Calculated properties

Crystal & Space group & System & Functional & Remark & Result & measured \\
\hline
Hf$_{2}$Nb$_{2}$CN$_{3}$ & P2/m & - & DFT (PBEsol) & - & elastic Debye temperature 564.1 K & - \\
MnCN2 & R-3m & As substituting for N, 1 in 16 & PET-OMat-S (machine-learned potential) & - & substitution energy 3.41 eV & - \\
scheelite-type CaMoO4 & I41/a & (101) surface, 9.5 Å film & HSE06 hybrid DFT & - & electron affinity 1.86 eV & - \\
GdNiO$_{3}$ & R$\bar{3}$c & Ti$_{Gd}$ center, 1 in 8 & DFT (PBEsol) & doubtful & density of states within about 0.4 eV of the Fermi level 0.329 states/eV per atom & - \\
alpha-TeO$_{2}$ & P4$_{1}$2$_{1}$2 & Ir$_{Te}$ center, 1 in 8 & HSE06 hybrid DFT & - & lattice constant a 4.966 Å; lattice constant c 7.118 Å; mean distance from the doped site to its 4 nearest neighbours 1.979 Å; change in volume per atom -4.805 % & - \\
Hf$_{3}$Zr$_{2}$C$_{2}$N$_{3}$ & R3m & Ta$_{Zr}$ center (next to 6 N), 16.7% Ta & r2SCAN meta-GGA & - & lattice constant a 3.246 Å; lattice constant c 39.62 Å; mean distance from the doped site to its 6 nearest neighbours 2.237 Å; change in volume per atom -0.956 % & - \\
MgBeSe$_{2}$(010) surface & Cm & 5.8 Å film & r2SCAN+D3(BJ)-ATM & - & electron affinity 3.25 eV & - \\
AuHS & Aem2 & sheet, 1 layer & r2SCAN meta-GGA & - & theoretical band gap 2.40 eV & - \\
Y$_{3}$Pt(100) surface & Pnma & 10.5 Å film & r2SCAN meta-GGA & - & work function 2.66 eV & - \\
Sn$_{5}$Te$_{6}$ & C2/m & Sb$_{Sn}$ center (site 1 of 3), 1 in 15 & EV93 & - & density of states within about 0.4 eV of the Fermi level 0.469 states/eV per atom & - \\
Ni$_{3}$Si$_{4}$(010) surface & C2/m & 3.6 Å film & DFT-LDA & - & density of states within about 0.2 eV of the Fermi level 0.423 states/eV per atom & - \\
FeIr$_{5}$ & Cmmm & neutral V$_{Ir}$ center (site 2 of 3), 48-atom cell, Ir-rich & MACE-MPA-0 (machine-learned potential) & - & formation energy 1.97 eV & - \\
Hf$_{2}$S$_{3}$Te & C2/m & - & HSE06+D3 & - & theoretical band gap 0.50 eV & - \\
Ge5Si7 & P2 & neutral Ge vacancy (site 3 of 3), 48-atom cell & r2SCAN meta-GGA & - & mean outward shift of the defect site's first shell of neighbours -0.254 Å; largest shift of a host atom 0.426 Å & - \\
SnPtO$_{4}$ & C2/m & - & r2SCAN+rVV10 & doubtful & mean electron effective mass 2.02 m_e & - \\
TiMo5Al2 & R-3m & Ga substituting for Al, 1 in 8 & DFT (PBEsol) & - & density of states within about 0.4 eV of the Fermi level 1.104 states/eV per atom & - \\
Fe$_{12}$PtPd$_{3}$ & Im$\bar{3}$m & neutral Pt$_{Pd}$ center, 32-atom cell & MS-B86bl & - & density of states within about 0.4 eV of the Fermi level 0.927 states/eV per atom; spin polarisation near the Fermi level -65.85 %; net spin moment of the cell 69.98 μB; largest spin moment on one atom 2.821 μB & - \\
IrRhZnSi(110) surface & F$\bar{4}$3m & 8.4 Å film & HSEsol & doubtful: it includes the strain energy of another functional's geometry & surface energy 1.71 J/m2 & - \\
La$_{2}$Au$_{6}$Al & P$\bar{3}$m1 & neutral Au$_{i}$ center, 27-atom cell & DFT (PBEsol) & - & density of states within about 0.4 eV of the Fermi level 0.487 states/eV per atom & - \\
HoMn$_{2}$Si$_{2}$ & I4/mmm & - & HSE06 hybrid DFT & - & net magnetic moment 1.78 μB/atom & saturation moment per atom = 1.33 μB (ThCr2Si2 type, powder, 4.2 K, at 20 kOe, Faraday method) \\
Ca$_{5}$Li & P$\bar{1}$ & - & HISS & - & volume 41.3 Å³/atom & - \\
ScZr$_{4}$In & Cmmm & - & DFT (PBEsol) & - & density of states within about 0.2 eV of the Fermi level 1.161 states/eV per atom; shear modulus (Hill average) 32.51 GPa; Young's modulus (Hill average) 86.83 GPa; Poisson's ratio (Hill average) 0.336; longitudinal speed of sound in a polycrystal 4.462 km/s; transverse speed of sound in a polycrystal 2.220 km/s & - \\
CaTi$_{4}$O$_{8}$ & R$\bar{3}$m & N$_{O}$ center (site 2 of 2), 3.12% N & r2SCAN meta-GGA & - & lattice constant a 5.903 Å; lattice constant c 16.84 Å; mean distance from the doped site to its 3 nearest neighbours 1.939 Å; change in volume per atom 0.321 % & - \\
SrSbO$_{2}$Cl & Cmcm & - & DFT (PBEsol) & doubtful & hole mass (harmonic mean over directions) 2.475 m_e & - \\